| Crystal | Symmetry | System | Theory | Remark | Surface energy [J/m²] |
|---|---|---|---|---|---|
| orthorhombic Ta10Ni2Rh3 | Pnnm, orthorhombic | (010) face, non-spin-polarized | DFT-r2SCAN | - | 2.88 |
| orthorhombic RbNbTeO6 | Imma, orthorhombic | (101) face | DFT-r2SCAN | perhaps lowered by a distortion | 1.11 |
| cubic Ta3Ga2N | P4132, cubic | (110) face | DFT-r2SCAN | - | 1.88 |
| rhombohedral Ge31NbTe8Se24 | R3m, rhombohedral | (10-11) face | r²SCAN+rVV10 | - | 0.31 |
| monoclinic beryllium sulphide (BeS) | P21, monoclinic | (30-1) face | DFT-r2SCAN | - | 0.57 |
| tetragonal Nb3Ga | P4/mmm, tetragonal | (221) face | DFT-r2SCAN | - | 2.07 |
| cubic yttrium tungstate (Y2W3O12) | P213, cubic | (201) face | DFT-r2SCAN | - | 0.62 |
| tetragonal BeGa2SiN4 | I-4, tetragonal | (103) face | DFT-r2SCAN | may be polar | 2.90 |
| cubic Pt3Ti2Ta2O12 | Pn-3, cubic | (100) face | DFT-r2SCAN | - | 2.29 |
| Ti2Co2GeTe | Pmc21 | (010) surface | DFT-r2SCAN | - | 1.20 |
| majindeite (Mg2Mo3O8) | - | (10-12) face | DFT-r2SCAN | may be polar | 1.51 |
| cubic PtIn | P213, cubic | (210) face | DFT-r2SCAN | - | 1.04 |
| triclinic Hf2ON2 | P1, triclinic | (-311) face | DFT-r2SCAN | - | 1.53 |
| Ga4Al5Sb9 | I-4m2 | (332) surface | r²SCAN+rVV10 | - | 0.73 |
| BaMnO2 | P3121 | (01-12) surface | r²SCAN+U | - | 0.86 |
| rhombohedral CuAl3O6 | R3, rhombohedral | (01-12) face | r²SCAN+U | - | 1.67 |
| orthorhombic Pb3In2Te3I2 | Cmcm, orthorhombic | (011) face | DFT-r2SCAN | - | 0.12 |
| Cs2Gd5Au2As5 | I4/mmm | (001) surface | DFT-r2SCAN | - | 0.06 |
| tetragonal Ba3HfSn2O9 | P4/mmm, tetragonal | (201) face | DFT-r2SCAN | - | 1.30 |
| orthorhombic dimolybdenum nitride (Mo2N) | Cmcm, orthorhombic | (110) face | DFT-r2SCAN | - | 2.93 |
| monoclinic AgAuSe | C2/m, monoclinic | (11-1) face | DFT-r2SCAN | perhaps lowered by a distortion | 0.25 |
| rhombohedral Hf3N2 | R3m, rhombohedral | (10-14) face | DFT-r2SCAN | - | 1.84 |
| monoclinic NiPd2Te2 | P21/m, monoclinic | (10-2) face, non-spin-polarized | DFT-r2SCAN | - | 0.60 |
| cubic TmRu | Pm-3m, cubic | (310) face | DFT-r2SCAN | - | 1.98 |